{"compound": "H-terminated Si(110) (one H per surface Si atom)", "system": "etch step (*Si)SiF3 + HF(g) + HF(g) → *SiH + HF(g) + SiF4(g) (HF breaking the last Si-Si back bond, with a second HF as the proton's relay; once the site has reacted with 2 HF), simulation box with 1.25 nm² in-plane area", "method": "HSE06-D3(BJ)//r2SCAN+rVV10", "remark": "r2SCAN+rVV10 missed its lab check on barriers; may include the relief of strain in an etched pit", "backward barrier from a reaction intermediate [eV]": 4.29}